Simulation summary

r2SCAN run on Ir solute in Al at 550 K finished: Gibbs energy of GB segregation = -0.634 eV, segregation energy at the most favourable site = -0.826 eV, solute misfit volume = -7.57 Å^3
r²SCAN+rVV10 with HSE06 band edges run on film of NbGa3(001) on cubic GeTe(100) (remark: this method failed a lab check: a barrier's change between two metals on one substrate) finished: electron injection barrier = 0.420 eV, hole injection barrier = -0.139 eV
r²SCAN+rVV10 run on TeO2(101) on a RbLaSe2(10-14) substrate finished: work of separation per unit area = 0.642 J m-2, shortest interfacial contact distance = 2.46 angstrom, potential step due to the interface dipole = 0.434 eV
r²SCAN+rVV10 run on TiN(100) on a RuSi(100) substrate finished: shortest interfacial contact distance = 2.09 angstrom, potential step due to the interface dipole = -1.85 eV